Computed values

When the reaction Al(iPr-amd)(CH3)2* → Al(iPr-amd)(CH3)* + CH3* on Al-terminated NiAl(100) (iPr-amd: N,N'-diisopropylacetamidinate) is calculated with r²SCAN+rVV10//rev-vdW-DF2 (remark: the same calculation in rev-vdW-DF2 missed its lab check), the intrinsic activation energy of the surface step, from the adsorbed reactant is 0.51 eV and the transition-state energy relative to the gas-phase reactant is -2.02 eV.
We ran LAK on r²SCAN geometries on an O atom (bonded to 3 In; 2.93 Å from the defect) at an O vacancy with one H 4.0 Å away (charge -1; as H on metal; the missing O was bonded to 1 In, 1 Ga and 1 Zn; the metals nearest to the vacant site are Ga at 1.4 Å, In at 1.7 Å, Zn at 2.2 Å, Zn at 3.3 Å and In at 3.5 Å) in amorphous InGaZnO4 (remark: such values missed their lab check; a learned potential made the glass; metals trap two of the electrons, and in HSE06 such forms are almost never as stable as charge +1) and found that its ¹⁷O quadrupole coupling constant (C_Q) is 6.08 MHz.
We ran LDA on polar o-ZrO2 with 6.25% of the cations replaced by Ga and 1.56% of the O sites left vacant as compensation ((001) film, in-plane biaxial strain +1%, a single quasi-random Zr30Ga2O63 configuration, best (lowest) unconstrained path found for reversing P in 32 f.u.) (remark: not checked against measurements; the path passes a structure below both polar states) and found that its polarization switching barrier is 21.6 meV per formula unit.
We ran optB86b-vdW on r²SCAN geometries on vacancy-assisted Nb migration in dimolybdenum carbide (Mo2C) (Pbcn) (substituting for Mo, with an Mo vacancy partner, cell setting a < c < b) (remark: not checked against measurements; activation energies built on it missed their lab check) and found that its diffusion barrier along [100] is 2.58 eV, its upper bound on the 3D migration barrier is 2.61 eV and its highest saddle-point energy for solute jumps, relative to the most stable solute–vacancy pair is 2.24 eV.
We ran r²SCAN molecular dynamics on a knocked-on phosphorus atom in gallium phosphide (GaP) (F-43m) (struck atom bonded to 4 Ga, 17.2 eV transferred, single event, 144 atoms per cell, 0 K, initial momentum along [0.17 -1 0.01], 48° off the direction to a bonded atom, Ga lying 4.2 Å downrange at a lateral offset of 1.6 Å) and found that its excess potential energy over the defect-free crystal at t = 4.38 fs is 1.27 eV, its excess potential energy over the defect-free crystal at t = 5.51 fs is 1.93 eV, its excess potential energy over the defect-free crystal at t = 7.85 fs is 3.50 eV, its excess potential energy over the defect-free crystal at t = 11.63 fs is 5.70 eV, its excess potential energy over the defect-free crystal at t = 17.23 fs is 6.84 eV and its excess potential energy over the defect-free crystal at t = 26.35 fs is 7.55 eV.
We ran r²SCAN+rVV10 on the reaction GaH(g) + H* → GaH2* (insertion in a surface bond) at a surface In atom on H-covered InN(0001) (H on three top atoms in four, 1.30 nm² cell) and found that its Ga-In distance in the product between the atoms that were meant to bond is 2.92 Å.
When aq. HO2⁻ oxidation of GeF3-SnH3 (Ge-Sn bond, cluster model for GeSn) (multistep oxidation in 1 M etchant with 3 extra explicit solvent waters) is calculated with ωB97M-V/C-PCM//B3LYP-D4 (remark: this method missed its lab check), the Gibbs energy of the fourth intermediate relative to the separated reactants (with the bond broken and nothing in its place, 25 °C) is -68.3 kJ/mol and the ΔG(separated reactants → product complex) at 25 °C is -439.9 kJ mol⁻¹.
When the etch step (*Ge)(*GeF)GeF2 + HCl(g) → (*Ge)GeClF2 + *GeHF (HCl breaking the Ge-Ge chain bond; once the site has reacted with 1 F2) on Ge(110) with a monolayer of F (one on each outermost Ge atom) (simulation box with 1.36 nm² in-plane area) is calculated with r²SCAN+rVV10, the Ge-Cl distance at the transition state (a bond that the reaction forms) is 2.47 Å, the Ge-H distance at the transition state (a bond that the reaction forms) is 2.18 Å, the scissile Cl–H bond length in the transition structure is 1.36 Å and the scissile Ge–Ge bond length in the transition-state geometry is 3.33 Å.
We ran PBEsol ΔSCF on r²SCAN+rVV10 geometries on an O atom (in C2H7O3Si; bonded to O and Si) of the adsorbed product of the step O-SiHMe2* + O3 → O-SiMe2(OOOH)* (earlier: SiH2Me2 binds at O-H and loses H as H2) on OH-terminated α-cristobalite SiO2(101) bearing 4.9 single Si–OH groups per square nanometer (θ = 0.61 nm⁻²) (remark: its lab check passed, but had no case like this; the product may have lower forms) and found that its O 1s core ionization energy (relative to the vacuum level of the surface with no adsorbate, calibrated using one experimental peak) is 538.44 eV and its O 1s core-level shift with respect to the substrate line is 0.50 eV.
When vanadium (V, which isn't a vacancy) on Si's site in 4H-SiC (P63mc) (4H polytype, charge 0, spin 1/2, on the quasi-cubic site of Si, about Cs symmetry, nucleus: C with 3 Si at 1.87 to 1.88 Å and 1 V at 1.99 Å, 1.99 Å from the atom with the most spin) is calculated with DD-PBE0 on HSE06 geometries, the isotropic HFCC for ¹³C is -17.7 MHz, the dipolar part of the ¹³C hyperfine interaction, (A∥ − A_iso)/2 is -1.00 MHz and the net spin within the atom's Voronoi cell is -0.007 electrons.
We ran r²SCAN on Ni replacing Mg in MgZn7Se8 (F-43m) (ordered phase of the alloy) and found that its no. of unpaired e⁻ (charge +1) is 3, its no. of unpaired e⁻ (charge 0) is 2, its no. of unpaired e⁻ (charge -1) is 1, its Ni site-projected magnetic moment inside the PAW augmentation sphere, defect charge +1 is 1.47 Bohr magnetons, its Ni site-projected magnetic moment inside the PAW augmentation sphere, defect charge 0 is 1.44 Bohr magnetons and its Ni site-projected magnetic moment inside the PAW augmentation sphere, defect charge -1 is 0.90 Bohr magnetons.
We ran r²SCAN on HSE06 geometries on vanadium replacing Si in β-silicon nitride (charge 0, spin 1/2, about Cs symmetry, nucleus: Si with 4 N at 1.71 to 1.74 Å, 2.96 Å from the atom with the most spin, mean of 2 alike) and found that its net spin within the atom's Voronoi cell is 0.007 electrons.
We ran r²SCAN+rVV10//rev-vdW-DF2 on the reaction Ti(C2H5)CpCl2* → TiCpCl2* + C2H5* on Al-terminated Al3Ti(110) (remark: the same calculation in rev-vdW-DF2 missed its lab check; a bond is so stretched that an adsorbate may be little more than its pieces; may include the slab's own magnetism; no saddle was found on the path) and found that its forward barrier on the proposed reaction coordinate, measured from the adsorbed reactant is 0.39 eV.
We ran LAK ΔSCF on r²SCAN geometries on an O atom (neighbours Zn at 2.00 Å (which has 3 O), Zn at 2.10 Å (4 O), In at 2.10 Å (4 O), In at 2.35 Å (5 O); 2.47 Å from the defect) at an O vacancy holding two H (charge 0; as two H on metals; the missing O was bonded to 1 In, 1 Ga and 1 Zn; nearest metals Ga at 1.8 Å, Zn at 1.9 Å, In at 2.2 Å, Ga at 3.2 Å and Ga at 3.5 Å) in a-In–Ga–Zn–O with cation ratio In:Ga:Zn = 3:2:1 (remark: not checked against measurements; a learned potential made the glass) and found that its O 1s core-level binding energy shift relative to the O average in the defect-free film is 0.12 eV.
When a Zn atom (bonded to 4 O; 3.61 Å from the defect) at an O vacancy (charge +2; the missing O was bonded to 3 In and 1 Ga; nearest metals In at 2.2 Å, In at 2.3 Å, Ga at 2.4 Å, In at 2.5 Å and In at 3.3 Å) in a-In–Ga–Zn–O with cation ratio In:Ga:Zn = 2:1:1 is calculated with LAK on r²SCAN geometries (remark: such values missed their lab check; a learned potential made the glass; the sign means little, as η is near 1), the C_Q(⁶⁷Zn) is -16.2 MHz.
When a wurtzite Ga0.67Sc0.33N(0001) film sandwiched between Rh-terminated RhAl(001) electrodes under short-circuit conditions (8 cation monolayers, alloy ordered with zigzag chains of the minor cation, misfit taken up by straining the CsCl-type RhAl, atomically abrupt interfaces, no domain walls) is calculated with r²SCAN+rVV10 (remark: not checked against measurements), the E_⊥ in the film (normal to the film plane, negative if opposing P) is -2.7 MV/cm.
When the reaction Zr(C2H5)* + 3 F* → Zr vacancy + ZrF3(C2H5)(g) at a top Zr atom (originally bonded to 6 F) on ZrF4 in the amorphous phase (periodic surface cell, 1.39 nm² in area) is calculated with rev-vdW-DF2//r²SCAN+rVV10 (remark: not checked against measurements; one site of one small amorphous model), the E_des of the etch product is 2.53 eV.
When an unsupported (101) thin film of polar orthorhombic HfO2 (space group Pmn21) with a thickness of 6 metal-atom layers (indexed to 3.4 Å × 5.1 Å × 3.8 Å, 2 H2O on each surface per 26 Å² of cell area, surfaces labelled according to the as-cut polarization) is calculated with r²SCAN+rVV10 (remark: not checked against measurements; the film left that phase as it relaxed, and what it became depends on the search), the average metal–oxygen bond distance for O bonded to 4 cations at the positively poled surface is 2.16 Å, the avg. Bader charge of O (CN = 4, +P surface) is -1.34 e, the average cation–OH bond length for 1-fold coordinated OH on the positive polar surface is 1.99 Å, the ⟨q_Bader⟩ for OH coordinated by 1 cation on the positive polar face is -0.66 e, the mean metal–OH distance for OH bonded to 2 metal atoms at the positive polar face is 2.13 Å and the mean q_Bader of OH bound to 2 cations (P+ surface) is -0.67 e.
When interstitial Mn in Si2CN4 (Aea2) is calculated with HSE (remark: a lower state may be missing; this method missed its lab check on levels), the spectral width of the emission at T = 300 K (e⁻ capture, initial q = +2) is 0.71 eV.
We ran r²SCAN on an extra Ni atom in amorphous GeO2 (charge 0, mean over cells) (remark: a learned potential made the glass) and found that its Ni Bader charge, initial configuration of migration is 1.33 e, its net magnetic moment (spin) before the hop is 2 Bohr magnetons, its nearest-neighbor distance of Ni in the initial state of migration is 1.86 Å and its E_strain of the glass (initial state of migration) is 5.77 eV.
When the etch reaction SnF4(s) + 4 HCOOH(g) → Sn(HCOO)4(g) + 4 HF(g) of bulk SnF4 (I4/mmm) is calculated with r²SCAN+rVV10, the ΔE_overall per atom removed is 1.57 eV.
We ran RPBE//rev-vdW-DF2 on the reaction Al(N(CH3)2)(dmap)* → Al(N(CH3)2)* + dmap* on Al-terminated Ni2Al3(10-11) (dmap: 1-dimethylamino-2-propoxide) (remark: this method puts whole depositions too far uphill) and found that its reaction energy with each species adsorbed separately is 0.20 eV.
We ran r²SCAN+rVV10 on Mg adsorbed on free-standing single-layer 2H-MoSe2 (remark: not checked against measurements) and found that its E_form of the neutral defect relative to bulk hcp Mg is 1.38 eV.
When 2H-MoS2 (space group P63/mmc) with Cl replacing 2.08% of the S atoms (7.7×10²⁰ cm⁻³) (bulk layered host, neutral dopants in periodic supercell geometry, lattice held at undoped r2SCAN+rVV10 values, site sym. m, w/o SOC) is calculated with TASK on r²SCAN+rVV10 geometries (remark: not checked against measurements; another form is close in energy, and other methods may prefer it), the theoretical average majority-spin in-gap impurity band energy relative to the VBM is 0.74 eV, the theoretical lower edge of the majority-spin in-gap impurity band relative to the VBM is 0.63 eV, the theoretical in-gap impurity band (IB) upper edge for majority spin (VBM = 0) is 0.79 eV, the occupied fraction of the impurity-derived majority-spin gap states is 100 %, the percentage chlorine character of the dopant-induced in-gap band in the majority spin channel is 9 % and the contribution of the atoms neighboring Cl to the majority-spin in-gap impurity band is 63 %.